Computed values

With r2SCAN, we obtain for Bi₄Ni₆O₁₉ (#197) a maximum on-site magnetic moment of 0.27 Bohr magnetons, a μ0M of 0.07 T, a magnitude of the spin polarisation P at the Fermi energy of 61 % and a ferromagnetic stabilization energy relative to the lowest competing magnetic order of 20 meV per magnetic atom.
Calculations on Y6Mg3O2N2H2Se6 (P-1) with r2SCAN yield a volume of 18.5 Å³ per atom.
With r2SCAN, we obtain for La2Sn3N6 (C2/m) a mass density of 7.17 g/cm^3, a formation energy ΔEcp relative to the most competing phases of 181 meV atom⁻¹ and a cohesive energy Ec of 4.59 eV/atom.
With r2SCAN, we obtain for Mn₃FeAl₄ (#123) a formation energy from the elements of -0.29 eV/atom.